DFT results

[DFT (PBEsol)] Ga4Al3N4As3 (Cm), on the lattice of Ga4Al3N4P3: mean density of states in a window of roughly ±0.4 eV centred on E_F = 0.069 states/eV per atom
[DFT (r2SCAN)] face-centered cubic nickel, NSP calculation (remark: doubtful): mean density of states in a window of roughly ±0.4 eV centred on E_F = 2.054 states/eV per atom
[DFT (PBE)] Nb2TiWO8 (Cm), +0.75% uniaxial strain along [001]: mean density of states in a window of roughly ±0.4 eV centred on E_F = 0.361 states/eV per atom
[DFT (LDA)] ordered ZrS0.5Se0.25Te1.25 (Pm, no. 6), with the lattice vectors of Mo4S2SeTe5 (remark: doubtful): mean density of states in a window of roughly ±0.4 eV centred on E_F = 0.834 states/eV per atom
[DFT (PBEsol)] Pt6Au5Zn intermetallic (P-6m2, no. 187), under biaxial strain of +1.6% in the (10-10) plane, other dimensions fixed: mean density of states in a window of roughly ±0.4 eV centred on E_F = 0.553 states/eV per atom, E_strained − E_unstrained = 11.34 meV/atom, half-trace of the in-plane stress tensor (compression negative) = 6.959 GPa
[DFT (PBE)] IrCu3Al8 intermetallic (C2, no. 5): mean density of states in a window of roughly ±0.4 eV centred on E_F = 0.347 states/eV per atom
[DFT (r2SCAN)] HfZrNb2O8 (Cm) (remark: doubtful): mean density of states in a window of roughly ±0.4 eV centred on E_F = 0.510 states/eV per atom
[BLYP] niobium molybdenum vanadium oxide (Nb2MoVO8) (Pm, no. 6), uniaxially strained by +2% along [100]: mean density of states in a window of roughly ±0.4 eV centred on E_F = 0.514 states/eV per atom, spin polarization around the Fermi energy = 18.84 %, maximum local spin moment = 1.136 μ_B
[WC] CoPt intermetallic (P63/mmc, no. 194), ferromagnetic: mean density of states in a window of roughly ±0.4 eV centred on E_F = 1.106 states/eV per atom, spin polarization around the Fermi energy = -61.33 %, maximum local spin moment = 1.906 μ_B; vs observed: CoPt (CuAuI type, P4/mmm): ordered moment 1.6 μB (for Co, atomically ordered)
[DFT (PBEsol)] WVC2 (P3m1), on the lattice of WSiC2: mean density of states in a window of roughly ±0.4 eV centred on E_F = 0.502 states/eV per atom
[optB88-vdW] ordered NbW0.5Mo0.5Se4 (Imm2, no. 44): mean density of states in a window of roughly ±0.4 eV centred on E_F = 0.401 states/eV per atom
[LAK] Ti3Mo3Al2C4 (P3m1): mean density of states in a window of roughly ±0.4 eV centred on E_F = 0.402 states/eV per atom